DFT results

| Crystal | Symmetry | Method | Remark | ΔH_mix from the Im-3m end members Cr and W [meV/atom] |
|---|---|---|---|---|
| CrW3 | Fm-3m | LDA | doubtful: it includes the strain energy of another functional's geometry | 65.22 |